{"compound": "zincblende GaAs", "system": "S_As-Si_Ga associate, charge 0, atom: S with 3 Ga at 2.34 to 2.35 Å, part of the defect", "method": "r2SCAN meta-GGA", "ground-state Bader charge of S [e]": -0.89}